Calculated properties

DFT-r2SCAN gives Ba2 O9 V3 (P21) (+2.25% strain applied along the [001] axis) a longest distance from V to its first shell of neighbours of 1.825 Å.

DFT-r2SCAN predicts that Cu1 V3 (Cmmm) (at p = 10 GPa) has a longest distance from V to its first shell of neighbours of 3.035 Å and a change in volume of -4.781 %.